HSE06 predicts that Al4BaS7 in Pmn21 has a calculated smallest direct gap of 4.36 eV and a calculated band gap in the presence of spin-orbit coupling of 4.15 eV. r2SCAN gives Sn2CaO5 in Cmcm a calculated smallest direct gap of 2.33 eV and a calculated band gap in the presence of spin-orbit coupling of 2.28 eV. HSE06 gives Rb3LiNp2Se6 in C2/m a calculated smallest direct gap of 2.30 eV. HSE06 gives Cu2(CH4N2S)(CN)2 in P21 a calculated smallest direct gap of 3.48 eV and a calculated band gap in the presence of spin-orbit coupling of 3.18 eV. HSE06 gives C16H18CdN12O2S2 in P-1 a calculated smallest direct gap of 3.99 eV and a calculated band gap in the presence of spin-orbit coupling of 3.97 eV. HSE06 predicts that LiMnO5P in P-1 has a calculated smallest direct gap of 2.82 eV. HSE06 predicts that Bi3O10As2 in P-1 has a calculated smallest direct gap of 2.20 eV and a calculated band gap in the presence of spin-orbit coupling of 2.15 eV. HSE06 predicts that C12H18Cl2N2O2 in P-1 has a calculated smallest direct gap of 4.03 eV and a calculated band gap in the presence of spin-orbit coupling of 3.97 eV.